compound & space group & method & remark & result \\
\hline
BaLa$_2$Ag & P4mm & HSE06 & - & second-order elastic constant C$_{13}$ 15.67 GPa; second-order elastic constant C$_{33}$ 33.91 GPa; second-order elastic constant C$_{44}$ 13.74 GPa; Poisson's ratio from the Hill-averaged bulk and shear moduli 0.272; polycrystalline longitudinal sound velocity 2.594 km s⁻¹; polycrystalline transverse sound velocity 1.452 km s⁻¹ \\
CsRb$_2$Br$_3$ & P-3m1 & N12 & - & second-order elastic constant C$_{13}$ 8.36 GPa; second-order elastic constant C$_{33}$ 17.17 GPa; second-order elastic constant C$_{44}$ 8.49 GPa; Poisson's ratio from the Hill-averaged bulk and shear moduli 0.269; polycrystalline longitudinal sound velocity 2.372 km s⁻¹; polycrystalline transverse sound velocity 1.334 km s⁻¹ \\
Ca$_4$AsSbO & I4mm & LDA & - & second-order elastic constant C$_{13}$ 31.95 GPa; second-order elastic constant C$_{33}$ 90.26 GPa; second-order elastic constant C$_{44}$ 35.24 GPa; Poisson's ratio from the Hill-averaged bulk and shear moduli 0.226; polycrystalline longitudinal sound velocity 5.359 km s⁻¹; polycrystalline transverse sound velocity 3.191 km s⁻¹ \\
Hf$_2$TaNi & P4/mmm & PBEsol & - & second-order elastic constant C$_{13}$ 148.4 GPa; second-order elastic constant C$_{33}$ 167.4 GPa; second-order elastic constant C$_{44}$ 77.81 GPa; ħω_p (directional average) 4.618 eV; ω$_p$ (basal plane) 5.128 eV; Drude plasma energy ħω_p along the c axis 3.375 eV \\
YTlSe$_3$ & R3m & rev-vdW-DF2 & - & second-order elastic constant C$_{13}$ 19.68 GPa; second-order elastic constant C$_{33}$ 47.94 GPa; second-order elastic constant C$_{44}$ 11.77 GPa; Poisson's ratio from the Hill-averaged bulk and shear moduli 0.307 \\
ordered Sc$_{0.8}$Ga$_{0.2}$N & R-3m & HSE06 & - & second-order elastic constant C$_{13}$ 95.48 GPa; second-order elastic constant C$_{33}$ 465.0 GPa; second-order elastic constant C$_{44}$ 122.2 GPa; Poisson's ratio from the Hill-averaged bulk and shear moduli 0.239; polycrystalline longitudinal sound velocity 9.147 km s⁻¹; polycrystalline transverse sound velocity 5.354 km s⁻¹ \\
CdTi$_2$Mo & P4/mmm & PBEsol & - & second-order elastic constant C$_{13}$ 94.78 GPa; second-order elastic constant C$_{33}$ 152.4 GPa; second-order elastic constant C$_{44}$ 29.93 GPa; ħω_p (directional average) 3.972 eV; ω$_p$ (basal plane) 3.988 eV; ⟨ρλ⟩ (orientational average) 11.79 10⁻¹⁶ Ω m² \\
ZrInAl$_2$ & I-4m2 & PBEsol & - & second-order elastic constant C$_{13}$ 48.30 GPa; second-order elastic constant C$_{33}$ 192.6 GPa; second-order elastic constant C$_{44}$ 80.29 GPa; ħω_p (directional average) 4.560 eV; ω$_p$ (basal plane) 4.702 eV; Drude plasma energy ħω_p along the c axis 4.261 eV \\
TlAl$_3$P$_4$ & P3m1 & HSE06 & - & second-order elastic constant C$_{13}$ 41.21 GPa; second-order elastic constant C$_{33}$ 169.0 GPa; second-order elastic constant C$_{44}$ 35.93 GPa; Poisson's ratio from the Hill-averaged bulk and shear moduli 0.273; polycrystalline longitudinal sound velocity 6.014 km s⁻¹; polycrystalline transverse sound velocity 3.361 km s⁻¹ \\
ZrOHI & R-3m & HSE06+D3(BJ) & - & second-order elastic constant C$_{13}$ 16.08 GPa; second-order elastic constant C$_{33}$ 80.58 GPa; second-order elastic constant C$_{44}$ 14.83 GPa; Poisson's ratio from the Hill-averaged bulk and shear moduli 0.260 \\
CoPd$_7$ & I4/mmm & PBEsol & - & second-order elastic constant C$_{13}$ 174.7 GPa; second-order elastic constant C$_{33}$ 263.7 GPa; second-order elastic constant C$_{44}$ 103.1 GPa; maximum spin magnetic moment on a single atom 2.166 Bohr magnetons; Poisson's ratio from the Hill-averaged bulk and shear moduli 0.341; polycrystalline longitudinal sound velocity 5.055 km s⁻¹ \\
La$_2$Cr$_2$O$_3$Te$_2$ & I4/mmm & PBEsol & not the ground state & second-order elastic constant C$_{13}$ 42.63 GPa; second-order elastic constant C$_{33}$ 74.98 GPa; second-order elastic constant C$_{44}$ 43.95 GPa; maximum spin magnetic moment on a single atom 2.478 Bohr magnetons; Poisson's ratio from the Hill-averaged bulk and shear moduli 0.254; polycrystalline longitudinal sound velocity 3.866 km s⁻¹ \\
Sc$_5$FePo$_6$ & P-31m & PBEsol & not the ground state & second-order elastic constant C$_{13}$ 57.33 GPa; second-order elastic constant C$_{33}$ 89.41 GPa; second-order elastic constant C$_{44}$ 50.97 GPa; maximum spin magnetic moment on a single atom 2.774 Bohr magnetons; Poisson's ratio from the Hill-averaged bulk and shear moduli 0.314; polycrystalline longitudinal sound velocity 3.405 km s⁻¹ \\
SrPd$_2$Au & R-3m & PBEsol & - & second-order elastic constant C$_{13}$ 11.23 GPa; second-order elastic constant C$_{33}$ 80.26 GPa; second-order elastic constant C$_{44}$ 8.59 GPa; ħω_p (directional average) 5.485 eV; ω$_p$ (basal plane) 6.323 eV; Drude plasma energy ħω_p along the c axis 3.208 eV \\
Ti$_2$ZnN & R-3m & PBEsol & - & second-order elastic constant C$_{13}$ 102.2 GPa; second-order elastic constant C$_{33}$ 245.8 GPa; second-order elastic constant C$_{44}$ 69.74 GPa; ħω_p (directional average) 3.918 eV; ω$_p$ (basal plane) 4.001 eV; Drude plasma energy ħω_p along the c axis 3.748 eV \\
MgTiRu2 & P4/mmm & PBEsol & - & second-order elastic constant C$_{13}$ 109.3 GPa; second-order elastic constant C$_{33}$ 219.4 GPa; second-order elastic constant C$_{44}$ 74.26 GPa; ħω_p (directional average) 6.087 eV; ω$_p$ (basal plane) 6.147 eV; Drude plasma energy ħω_p along the c axis 5.967 eV \\
W$_2$RuNi & P4/mmm & PBEsol & - & second-order elastic constant C$_{13}$ 223.7 GPa; second-order elastic constant C$_{33}$ 469.1 GPa; second-order elastic constant C$_{44}$ 182.8 GPa; ħω_p (directional average) 5.947 eV; ω$_p$ (basal plane) 6.074 eV; Drude plasma energy ħω_p along the c axis 5.685 eV \\
CdMgSSe & P-4m2 & PBEsol & - & second-order elastic constant C$_{13}$ 47.77 GPa; second-order elastic constant C$_{33}$ 62.84 GPa; second-order elastic constant C$_{44}$ 23.34 GPa; Poisson's ratio from the Hill-averaged bulk and shear moduli 0.364; polycrystalline longitudinal sound velocity 4.311 km s⁻¹; polycrystalline transverse sound velocity 1.993 km s⁻¹ \\
HfVW & P3m1 & PBEsol & - & second-order elastic constant C$_{13}$ 142.2 GPa; second-order elastic constant C$_{33}$ 244.7 GPa; second-order elastic constant C$_{44}$ 79.81 GPa; ħω_p (directional average) 4.864 eV; ω$_p$ (basal plane) 4.383 eV; Drude plasma energy ħω_p along the c axis 5.706 eV \\
YInSTe & R3m & LDA & - & second-order elastic constant C$_{13}$ 30.84 GPa; second-order elastic constant C$_{33}$ 48.03 GPa; second-order elastic constant C$_{44}$ 20.49 GPa; Poisson's ratio from the Hill-averaged bulk and shear moduli 0.303; polycrystalline longitudinal sound velocity 3.423 km s⁻¹; polycrystalline transverse sound velocity 1.821 km s⁻¹ \\
Na$_2$Fe$_2$OTe$_2$ & I4/mmm & PBEsol & - & second-order elastic constant C$_{13}$ 26.65 GPa; second-order elastic constant C$_{33}$ 52.97 GPa; second-order elastic constant C$_{44}$ 13.80 GPa; maximum spin magnetic moment on a single atom 3.211 Bohr magnetons; Poisson's ratio from the Hill-averaged bulk and shear moduli 0.317; polycrystalline longitudinal sound velocity 3.638 km s⁻¹ \\
KGaO$_2$ & I-42d & LDA & - & second-order elastic constant C$_{13}$ 56.40 GPa; second-order elastic constant C$_{33}$ 70.77 GPa; second-order elastic constant C$_{44}$ 37.79 GPa; Poisson's ratio from the Hill-averaged bulk and shear moduli 0.328; polycrystalline longitudinal sound velocity 5.282 km s⁻¹; polycrystalline transverse sound velocity 2.672 km s⁻¹ \\
Hf$_2$WCu & P4/mmm & PBEsol & - & second-order elastic constant C$_{13}$ 115.2 GPa; second-order elastic constant C$_{33}$ 195.1 GPa; second-order elastic constant C$_{44}$ 72.28 GPa; Poisson's ratio from the Hill-averaged bulk and shear moduli 0.328; polycrystalline longitudinal sound velocity 4.020 km s⁻¹; polycrystalline transverse sound velocity 2.035 km s⁻¹ \\
SrZnO$_2$ & R-3m & LDA & - & second-order elastic constant C$_{13}$ 61.57 GPa; second-order elastic constant C$_{33}$ 216.6 GPa; second-order elastic constant C$_{44}$ 1.90 GPa; Poisson's ratio from the Hill-averaged bulk and shear moduli 0.421 \\
Mg2SnSiAs4 & I-4 & PBEsol & - & second-order elastic constant C$_{13}$ 47.07 GPa; second-order elastic constant C$_{33}$ 68.49 GPa; second-order elastic constant C$_{44}$ 34.70 GPa; Poisson's ratio from the Hill-averaged bulk and shear moduli 0.312; polycrystalline longitudinal sound velocity 4.671 km s⁻¹; polycrystalline transverse sound velocity 2.440 km s⁻¹ \\
Ti$_2$NbBi & P4/mmm & PBEsol & - & second-order elastic constant C$_{13}$ 76.86 GPa; second-order elastic constant C$_{33}$ 233.8 GPa; second-order elastic constant C$_{44}$ 64.12 GPa; Poisson's ratio from the Hill-averaged bulk and shear moduli 0.285; polycrystalline longitudinal sound velocity 4.872 km s⁻¹; polycrystalline transverse sound velocity 2.670 km s⁻¹ \\
AgBaAs & P-6m2 & LDA & - & second-order elastic constant C$_{13}$ 26.83 GPa; second-order elastic constant C$_{33}$ 85.92 GPa; second-order elastic constant C$_{44}$ 26.58 GPa; Poisson's ratio from the Hill-averaged bulk and shear moduli 0.263; polycrystalline longitudinal sound velocity 3.891 km s⁻¹; polycrystalline transverse sound velocity 2.207 km s⁻¹ \\
NiCu$_2$Pt & P4/mmm & PBEsol & - & second-order elastic constant C$_{13}$ 185.3 GPa; second-order elastic constant C$_{33}$ 263.6 GPa; second-order elastic constant C$_{44}$ 103.7 GPa; ħω_p (directional average) 6.031 eV; ω$_p$ (basal plane) 6.378 eV; Drude plasma energy ħω_p along the c axis 5.269 eV \\
CaLa$_2$Cu & R-3m & PBEsol & - & second-order elastic constant C$_{13}$ 16.02 GPa; second-order elastic constant C$_{33}$ 50.69 GPa; second-order elastic constant C$_{44}$ 14.28 GPa; Poisson's ratio from the Hill-averaged bulk and shear moduli 0.356; polycrystalline longitudinal sound velocity 2.617 km s⁻¹; polycrystalline transverse sound velocity 1.236 km s⁻¹ \\
MgZn$_4$STe$_4$ & I-4 & PBEsol & - & second-order elastic constant C$_{13}$ 41.52 GPa; second-order elastic constant C$_{33}$ 70.56 GPa; second-order elastic constant C$_{44}$ 29.20 GPa; Poisson's ratio from the Hill-averaged bulk and shear moduli 0.312; polycrystalline longitudinal sound velocity 3.954 km s⁻¹; polycrystalline transverse sound velocity 2.066 km s⁻¹ \\
Y$_2$CuTe & R3m & PBEsol & - & second-order elastic constant C$_{13}$ 57.98 GPa; second-order elastic constant C$_{33}$ 98.14 GPa; second-order elastic constant C$_{44}$ 43.46 GPa; ħω_p (directional average) 3.056 eV; ω$_p$ (basal plane) 2.955 eV; Drude plasma energy ħω_p along the c axis 3.249 eV \\
LaLuCu2O2Te2 & P4mm & HSE06 & - & second-order elastic constant C$_{13}$ 49.61 GPa; second-order elastic constant C$_{33}$ 97.30 GPa; second-order elastic constant C$_{44}$ 13.27 GPa; Poisson's ratio from the Hill-averaged bulk and shear moduli 0.342 \\